Simulation summary

Crystal	Space group	System	Functional	Remark	Substitution energy [eV]
TaW3MoN5	P3m1, no. 156	point defect Cl_N (site 1 of 5), 1 in 20	GAM	doubtful: it includes the strain energy of another functional's geometry	4.90
Zr5Ge3	P63/mcm	Sn substituting for Ge, 1 in 12	r2SCAN+D3(BJ)-ATM+SOC	doubtful: it includes the strain energy of another functional's geometry	0.87
MoO3-II	-	point defect Ge_Mo, 1 in 8	rVV10	-	6.19
In3AlSb4	Cm, no. 8	point defect Sn_Sb (site 7 of 8), 1 in 16	DFT-PBEsol	-	0.68